Computed values

Q: What does transition-state theory on r2SCAN+rVV10 (no better than guessing on published processes) give for the initial uptake of bis(ethylcyclopentadienyl)ruthenium with no inhibitor on bare WC(0001), ending in W versus methylated amorphous SiO2 (a model of SiOCH), with 2.8 Si-CH3 and 1.4 OH per nm² (precursor at 10 Pa) (remark: this method missed its lab check on sticking probabilities; first steps on ideal surfaces, not a film's selectivity; one patch of a glass that a learned potential made; the slab may have a lower form; this approach missed its lab check on selectivity; uptake on SiOCH may be too high; uptake on WC(0001) may be too high)?
A: The log10 of the uptake rate on WC(0001) over that on SiOCH (250 °C) is 18.6 and the log10 of the uptake rate on WC(0001) over that on SiOCH (350 °C) is 15.6.